DFT results

LDA run on molybdenum(IV) telluride (MoTe2), 2D slab finished: electron affinity = 3.91 eV
PBEsol run on intermetallic MnFeNi6 (space group #225), -1.5% biaxial strain in the (001) plane finished: volume = 10.6 Å³ per atom